Simulation summary

We ran SCAN on Al5Co4Nb (space group P4/mmm) and found that its volume is 12.2 Å³ per atom. We ran r²SCAN on MnCo (space group Pmma) (remark: without LO-TO splitting) and found that its top optical phonon is 322 cm⁻¹. We ran HSE06 on InZr3Hf2 (space group P4/mmm) (remark: doubtful: it includes the strain energy of another functional's geometry) and found that its energy of formation is -0.10 eV per atom. We ran GW (G0W0 from r²SCAN) on ordered NaLiS0.5Se0.5 (space group P4mm) and found that its calculated smallest direct gap is 4.707 eV.